Computed values

| crystal | space group | system | method | remark | result |
|---|---|---|---|---|---|
| CuS | #186 | biaxial ε$_∥$ = +2.4%, (0001) plane | r²SCAN | - | strain along the (0001) plane normal -2.401 % |
| W2Se3Te | P3m1 | -1.5% biaxial strain in the (0001) plane | rVV10 | - | computed minimum vertical band gap 1.208 eV |
| Ca2Mn2Rh2As3P | C2 | - | GGA-PBEsol | doubtful: it relaxed to a cell whose proportions differ from the given one's by over 8% | ΔH$_f$ -0.74 eV atom⁻¹ |
| Y$_4$AsBiSb$_2$ | #65 | - | OFR2 | - | computed bandgap 0.00 eV |
| InAu$_2$Sb | #166 | uniaxially strained by +2.4% along [1-100], zero transverse strain | r²SCAN | - | mean nearest-neighbour distance 2.859 Å; shortest Sb–neighbor distance in the first coordination shell 2.862 Å; maximum first-shell Sb–neighbour separation r$_{max}$ 2.891 Å |
| LaLuNb2O8 | Cm | - | rMS-RPBEl | - | ΔH$_f$ -2.93 eV atom⁻¹ |
| BaZnPH | #156 | - | r²SCAN | - | directionally averaged hole effective mass (harmonic mean) 2.673 m₀ |
| Zr$_2$PSe$_2$ | #12 | - | r²SCAN | - | density of states N(E) averaged over approximately E$_F$ ± 0.4 eV 0.306 states/eV per atom |
| LiRhSe$_2$ | #166 | - | rSCAN | - | optical transition energy (median) 2.594 eV |
| ZrMo$_2$O$_8$ | #15 | under uniaxial strain of -2% in the [100] direction | r²SCAN | - | lowest zone-center optical phonon frequency (negative if imaginary) 67.97 cm⁻¹; orientationally averaged electronic relative permittivity ε$_r$,∞ 4.515; orientationally averaged refractive index in the long-wavelength limit 2.125 |
| Nb$_3$Co$_2$Ga$_3$ | #189 | - | HSE06 | - | density of states N(E) averaged over approximately E$_F$ ± 0.2 eV 0.263 states/eV per atom; spin polarization around the Fermi energy 19.85 %; max. atomic spin moment m$_s$ 1.406 Bohr magnetons |
| VW$_2$ | #164 | - | optB88-vdW | - | density of states N(E) averaged over approximately E$_F$ ± 0.2 eV 0.523 states/eV per atom; mean carrier speed at the Fermi energy 6.213 10⁵ m/s |
| Sr$_3$PbS$_4$ | #123 | - | GGA-PBEsol | - | directionally averaged hole effective mass (harmonic mean) 0.219 m₀; G$_{Hill}$ 32.73 GPa; Young's modulus (Voigt–Reuss–Hill average) 81.90 GPa; second-order elastic constant C$_{11}$ 98.30 GPa; second-order elastic constant C$_{12}$ 48.41 GPa |
| Ga$_2$At$_3$ | #141 | biaxial ε$_∥$ = +0.75%, (110) plane | LDA | - | strain energy 0.424 meV atom⁻¹; average in-plane normal stress (+ tensile, − compressive) 0.242 GPa |
| LaWO$_4$ | #65 | - | r²SCAN | - | Debye temperature derived from elastic moduli 363.1 K |
| ordered Sr$_2$Si$_{0.5}$Ge$_{0.5}$O$_4$ | #22 | +1.5% [100]/[001] shear strain | B3LYP | - | computed minimum vertical band gap 5.679 eV; strain energy 0.385 meV atom⁻¹; shear stress 0.513 GPa |